First-principles data

Compound	System	Theory	Remark	Result
CoCl$_{2}$* + Si* → CoCl* + SiCl* on CoSi$_{2}$(111) (Si termination, precovered with 16.1 Si per nm²)	1.12 nm² surface supercell	rev-vdW-DF2	the barrier may be too low, as DFT didn't follow the whole path; DFT didn't follow the whole path	cobalt-chlorine distance in the activated complex (bond being broken) 3.19 Å; Cl–Si distance in the transition state, forming bond 2.16 Å; abs(ν$_{imag}$) at the TS, rigid slab 39 cm⁻¹; q$_{ads}$(TS), net Bader charge -0.92 e; zero-point vibrational energy correction to the forward reaction barrier -0.01 eV
SiH$_{4}$ coadsorbed with acac on Mo(110) (acac preadsorbed at 2.3 nm⁻²)	1.75 nm² cell, acac: acetylacetonate	rev-vdW-DF2	this method missed its lab check on clean surfaces; an adsorbed state may be short-lived; it may split as it lands; the layer has a lower arrangement that the search missed	adsorption energy E$_{ads}$ (negative = bound) -2.26 eV